We ran r²SCAN on r²SCAN+rVV10 geometries on a Br atom (bonded to Si) of intact adsorbed SiBr4 on clean Rh(111) surface (adsorbate coverage of 1.01 per nm²) (remark: at best metastable, as a reacted form is lower; a charge-transfer final state, so the main line may lie higher) and found that its Q$_{Bader}$ of Br (final state, incl. core-hole charge) is -0.06 e and its screening electrons gained by the adsorbate with the core hole (Bader count, which overstates charge transfer) is 0.93.

We ran DFT-r2SCAN on Br$_{i}$ in TaN [P$\bar{6}$m2, hexagonal] (ground-state configuration, Br substitutes on the N sublattice and kicks the N atom out, 6 N + 6 Ta nearest neighbours, N atoms displaced from ideal positions) and found that its q$_{Bader}$(Br) is -0.75 e and its Br Bader volume is 14.5 Å^3.

When Br on Se's site at the I2 stacking fault on (0001) in CdSe [P63mc] (charge +1) is calculated with r²SCAN (VASP), the net atomic charge of Br from Bader analysis, site nearest the fault plane is -0.6 e, the minimum Br–Cd separation for the site nearest the fault plane is 2.908 Å, the distance of the Br atom from its nominal position when occupying the site nearest the fault plane is 0.01 Å, the net atomic charge of Br from Bader analysis, far from the fault is -0.6 e, the shortest Br–Cd bond length far from the fault is 2.911 Å and the off-center displacement of Br far from the fault is 0.01 Å.

We ran DFT-r2SCAN on an excess bromine atom in a-TiSi (in one cell, at the most stable site, with nearby atoms Ti 2.53, Ti 2.56, Ti 2.56, Ti 2.62, Ti 2.70, Ti 2.71, Ti 3.23 Å away) (remark: a most stable site has a host atom moved to another place, and a lower one may have been missed; a learned potential made the glass) and found that its Bader atomic charge q(Br) is -0.94 e, its partial atomic volume Ω_Br (rough estimate) is 25.4 Å^3 and its maximum atomic displacement in the host (occurring for Si) is 4.02 Å.

We ran DFT-r2SCAN on Br$_{i}$ in RhSi [Pnma, orthorhombic] (ground-state site, kick-out geometry with Br on the Si site, Br neighbors: 6 Rh and 4 Si, matrix Si shifted off-lattice) and found that its q$_{Bader}$(Br) is -0.26 e and its Br Bader volume is 17.2 Å^3.

We ran DFT-r2SCAN on bromine diffusing interstitially in IrSi [Pnma, orthorhombic] (Br displacing Si from its lattice site at rest, top saddle point for migration within (001), 3 Ir + 3 Si neighbours, Si host atoms off their ideal sites) and found that its q$_{Bader}$(Br) is -0.34 e and its Br Bader volume is 16.6 Å^3.

When a Br atom (in a molecule with no bond to the surface; bonded to 3 F) of intact adsorbed BrF3 on α-cristobalite SiO$_2$(101) surface with 4.9 single silanol groups per nm² (adsorbate coverage of 0.61 per nm²) is calculated with r²SCAN on r²SCAN+rVV10 geometries (remark: less sure, as electrons probably drifted into a level that the hole pulls down), the Q$_{Bader}$ of Br (final state, incl. core-hole charge) is 1.64 e and the screening electrons gained by the adsorbate with the core hole (Bader count, which overstates charge transfer) is 0.34.